Simulation summary

## α-quartz SiO2(0001) with 9.7 F per nm², O atom (bonded to H and C, and to Si of the surface; donating an H bond to F) of intact adsorbed MeOH, surface coverage 0.70 nm⁻²
HSE06 ΔSCF on r2SCAN+rVV10 geometries results
remark: not checked against measurements
O 1s core-electron binding energy shift (ΔCEBE) relative to O bonded to H and C in an isolated methanol molecule: 1.17 eV

## fivefold-coordinated site on ScF3(100), reaction Sc* + THF(g) → Sc(THF)* at a top Sc atom (originally bonded to 5 F), in-plane supercell area: 1.62 nm2
rev-vdW-DF2//r2SCAN+rVV10 results
remark: not checked against measurements; includes a rearrangement of the surface
reaction energy of the ligand's uptake: -1.62 eV

## gas-phase ligand-exchange reaction InH2Cl + SiH4 → InH3 + SiH3Cl
PBE0-D3(BJ)//ωB97X-D3(BJ) results
remark: not checked against measurements
enthalpy of activation at 298 K (singlet pathway, from separated reactants): 67.1 kJ mol⁻¹

## gaseous Cr(CO)4(SMe2)⁺, doublet, cation of: tetracarbonyl(dimethyl sulfide)chromium
ωB97X-D3(BJ) results
remark: a ground state's spin is unsure
highest Hirshfeld spin population among the CO ligands: 0.06
Hirshfeld spin population on the dimethyl sulfide ligand: 0.03

## gas-phase dissociative ionization e⁻ + GaMe(NEt2) → Ga(NEt2) + CH3⁺ + 2 e⁻
CCSD(T)//ωB97X-D3(BJ) results
remark: not checked against measurements
thermochemical reaction threshold ΔE(0 K): 10.89 eV

## ordered AlSb0.125As0.875 [#216], aluminum-site lead (PbAl), site 16e of an ordered alloy, 4 As neighbours, ⟨d⟩ = 2.48 Å
hybrid DFT (HSE06) results
remark: spin-orbit coupling matters here, and is left out; this method missed its lab check
charge-state transition level (+/0) referenced to the VBM: 1.20 eV
charge-state transition level (+/0) under the CBM: 0.46 eV

## Ce(C2H3O2)2(H2O)6+ = Ce(C2H3O2)2(OH)(H2O)3 + 2 H2O + H+ (aqueous), ligand, in any protonation state: acetate
ωB97M-V/SMD//B3LYP-D4 with no outer waters and a literature proton hydration energy results
remark: this method missed its lab check; the method's mean absolute error on like measurements is 4.1 log units
acid dissociation exponent at 25 °C: 9.3
standard molar Gibbs energy of reaction at 25 °C: 53.1 kJ mol⁻¹

## the aqueous cleavage of the B-O bond of BF2-OSi(OH)3 (a cluster model of borosilicate glass) by acid hydrolysis with H3O⁺, 3 further explicit waters, etchant at 1 mol/L, associative path
LC-ωPBE-D3(BJ)/SMD//B3LYP-D4 results
remark: this method missed its lab check
G(product complex) − G(separated reactants) at 25 °C: 8.1 kJ mol⁻¹